Calculated properties

Task: estimate the a mean-field microkinetic model on rev-vdW-DF2 (worse than guessing on published processes) result for thermal ALD of TiSi2 on Si-terminated C54-TiSi2(111) from Ti(N(CH3)2)3Cp, then SiH4 (doses: 10 Pa for 2 s then 100 Pa for 10 s, with 5 s purges) (remark: this model missed its lab check; the model has no sink for the precursor's carbon, so any that stays limits growth; saturation is unsure, as dense layers rebuild the surface; no growth of TiSi2, with solid SiC favoured; that may be false, as this functional puts deposition too far uphill).
Answer: net Si gain per ALD cycle at a substrate temperature of 100 °C 0.00 atoms/nm², net Ti gain per ALD cycle at a substrate temperature of 100 °C 0.00 atoms/nm², net Si gain per ALD cycle at a substrate temperature of 200 °C 0.00 atoms/nm², net Ti gain per ALD cycle at a substrate temperature of 200 °C 0.00 atoms/nm², net Si gain per ALD cycle at a substrate temperature of 300 °C 0.00 atoms/nm² and net Ti gain per ALD cycle at a substrate temperature of 300 °C 0.00 atoms/nm²

Task: estimate the a mean-field microkinetic model on RPBE//rev-vdW-DF2 (worse than guessing on published processes) result for the WSi2 film grown by thermal ALD from sequential WO2Cl2 and SiH3CH3 exposures, in that order, on Si-terminated tetragonal-phase WSi2(112) (doses: 10 Pa for 2 s then 100 Pa for 10 s, with 5 s purges) (remark: this model missed its lab check; some by-products' volatility is assumed; saturation is unsure, as dense layers rebuild the surface; no growth of WSi2, with solid SiO2 favoured; that may be false, as this functional puts deposition too far uphill; not yet steady).
Answer: net Si gain per ALD cycle at a substrate temperature of 100 °C 0.00 atoms/nm², net W gain per ALD cycle at a substrate temperature of 100 °C 0.0072 atoms/nm², net Si gain per ALD cycle at a substrate temperature of 300 °C 0.057 atoms/nm², net W gain per ALD cycle at a substrate temperature of 300 °C 0.00 atoms/nm², net Si gain per ALD cycle at a substrate temperature of 400 °C 0.050 atoms/nm² and net W gain per ALD cycle at a substrate temperature of 400 °C 0.025 atoms/nm²